Compound	Symmetry	Functional	Remark	Excess enthalpy over a mechanical mixture of P-3m1 ZrMo2O8 and P-3m1 ZrW2O8 [meV/atom]
ZrMoWO8	P3m1	r²SCAN+D3(BJ)	doubtful: it relaxed to a cell whose proportions differ from the given one's by over 8%	0.263